Q: What does DFT-r2SCAN give for Ir vacancy migration in Ir (space group No. 225) (matrix self-diffusion)?
A: The activation energy of diffusion with equilibrium vacancies is 4.31 eV.

Task: estimate the DFT-HSE06 result for wurtzite-structure ZnO with 16.7% of its cation sites occupied by Ca (zero external stress, random alloy modelled by one Zn40Ca8O48 SQS) (remark: not checked against measurements).
Answer: open-circuit longitudinal sound velocity along the c axis 6.08 km s⁻¹

Task: estimate the DFT-r2SCAN result for a Ga atom (bonded to 4 O; to 5 O without the defect; 2.11 Å from the defect) at an O vacancy (charge +2; the missing O was bonded to 3 Ga; nearest metals Ga at 1.9 Å, Ga at 2.1 Å, Ga at 2.3 Å, Ga at 3.0 Å and Ga at 3.1 Å) in a-Ga2O3 (remark: not checked against measurements; a learned potential made the glass; includes a lasting rearrangement of the glass; without the cell's charged background, about 0.2 eV higher per unit of positive charge; with the core hole its sign may differ).
Answer: Ga 1s binding energy shift without final-state effects, relative to the Ga average in the defect-free film 0.28 eV and ΔEB(Ga 1s, initial state) with respect to the same site in the defect-free cell 0.02 eV

Q: What does r2SCAN+rVV10 give for HNMe2 adsorbed on Si0.5Ge0.5(100), with OH on each dimer's Si and H on its Ge, on alternate sides of the row (coverage 0.82 per nm², intact) (remark: one random arrangement of the alloy)?
A: The Q_Bader(adsorbate), net is 0.08 e and the adsorption-induced vacuum level shift is -0.32 eV.

Task: estimate the DFT-r2SCAN result for an O atom (bonded to 1 Ga and 2 Zn; 3.88 Å from the defect) at an O vacancy holding two H (charge 0; as two H on metals; the missing O was bonded to 2 In and 1 Zn; nearest metals In at 2.0 Å, In at 2.4 Å, Zn at 3.2 Å, Ga at 3.3 Å and Ga at 3.6 Å) in amorphous InGaZnO4 (remark: such values missed their lab check; a learned potential made the glass).
Answer: ¹⁷O C_Q 4.55 MHz and electric-field-gradient (EFG) asymmetry η 0.47

Task: estimate the r2SCAN+rVV10 result for the reaction Zn* + 2 F* + Sn(acac)2(g) → ZnF(acac)(g) + SnF(acac)(g) at the added Zn atom (originally bonded to 5 F) on ZnF2(110) with an extra ZnF2 formula unit (in-plane supercell area: 1.65 nm2) (remark: this method missed its lab check on which materials etch).
Answer: energy change of the overall reaction per etched atom 1.79 eV

Task: estimate the DFT-r2SCAN result for one added water molecule (whole or as two hydroxyls) in amorphous In-Ga-Zn oxide (In:Ga:Zn = 2:3:1) (mean over sites beside voids) (remark: a learned potential made the glass; not checked against measurements, and a related check on crystals missed).
Answer: energy difference ΔE (two hydroxyls minus intact molecule) -0.57 eV

Task: estimate the harmonic transition-state theory on r2SCAN+rVV10//rev-vdW-DF2 result for CH3NC(CH3)NCH(a) → CH3NC(CH3)NC(a) + H(a) on the Rh(111) facet (remark: the same calculation in rev-vdW-DF2 missed its lab check on barriers; no saddle, as the path falls straight to the products; the slab's lower magnetic state isn't used).
Answer: log₁₀ of the forward rate constant kf (s⁻¹) at 200 °C 8.1, log₁₀ of the forward rate constant kf (s⁻¹) at 300 °C 8.9, log₁₀ of the forward rate constant kf (s⁻¹) at 400 °C 9.6 and log10 of the reverse rate constant in s⁻¹ at 300 °C, per site at unit coverages 5.3

Task: estimate the vdW-DF2 result for HNMe2 adsorbed on bare RuAl(110) (coverage 1.00 × 10¹⁴ cm⁻², molecular state).
Answer: shortest interfacial N-Ru bond, adsorbate N to substrate Ru 2.40 Å

Task: estimate the ωB97M-V//r2SCAN+rVV10 result for atomic O adsorbed on fluorinated MgO(111), with 13.1 bridging F per nm² (1.09 adsorbates per nm²) (remark: not checked against measurements; a bond of the surface opens).
Answer: Ead (negative values indicate attraction to the surface) -0.45 eV and E(adsorbate/surface) − E(surface) − ½E(O2) 2.23 eV

Q: What does B3LYP-D4/C-PCM give for the second intermediate in the aqueous cleavage of the Si-O bond of Si(OSiH3)F2-OSiH3 (a cluster model of SiO2) by water (helped by F⁻) (3 further explicit waters, etchant at 1 mol/L, associative path; at this point: adduct)?
A: The interatomic distance r(Si-O) for the bond to the departing group is 1.676 Å.

Q: What does LAK on r2SCAN geometries give for an O atom (bonded to 1 In and 2 Ga; 3.24 Å from the defect) at interstitial H (charge +1; as a hydroxyl; nearest metals Ga at 2.4 Å, Ga at 2.5 Å, In at 2.5 Å, Ga at 2.8 Å and Ga at 2.9 Å) in amorphous In-Ga-O with In:Ga = 1:5 (remark: such values missed their lab check; a learned potential made the glass)?
A: The ¹⁷O C_Q is 4.66 MHz.

Q: What does RPA@PBEsol//r2SCAN+rVV10 give for OH/Al(111), clean surface (coverage 0.91 × 10¹⁴ cm⁻², molecular state) (remark: not checked against measurements)?
A: The Ead (negative values indicate attraction to the surface) is -3.62 eV.

Q: What does r2SCAN+rVV10 give for aniline adsorbed on fluorinated wurtzite ZnO(10-10), with 11.9 F per nm² (coverage 0.75 × 10¹⁴ cm⁻², molecular state) (remark: not checked against measurements; the surface is metastable, as it has a lower form; a bond of the surface opens)?
A: The Ead (negative values indicate attraction to the surface) is -1.33 eV.

Task: estimate the DFT-r2SCAN result for a Ga atom (bonded to 4 O; 2.40 Å from the defect) at interstitial H (charge -1; as H on metal; nearest metals Zn at 1.6 Å, Ga at 2.4 Å, Zn at 2.8 Å, Zn at 2.9 Å and Zn at 3.0 Å) in non-crystalline In–Ga–Zn oxide with [In]:[Ga]:[Zn] = 1:3:6 (remark: not checked against measurements; a learned potential made the glass; usually not the lowest form at this charge; without the cell's charged background, about 0.2 eV higher per unit of positive charge; with the core hole its sign may differ).
Answer: Ga 1s binding energy shift without final-state effects, relative to the Ga average in the defect-free film -0.09 eV and ΔEB(Ga 1s, initial state) with respect to the same site in the defect-free cell 0.08 eV

Q: What does HISS give for O-deficient site (V_O) with added H close to the a-Al2O3/a-In3GaZn2O8 interface (depth in a-In3GaZn2O8 = 1.3 Å, relative to interface 1) (remark: one site in one model; a nearby site is lower; a lower state of another sort isn't counted; a lower structure may be missing; the passivant doesn't stay bonded at the defect; not checked against measurements)?
A: The H binding energy at fixed charge state q = +2 (free-atom reference, positive = bound) is 2.15 eV.